Calculated properties

r2SCAN run on monoclinic niobyl phosphate (10-1) surface (P21/c, No. 14) finished: surface energy = 1.07 J/m2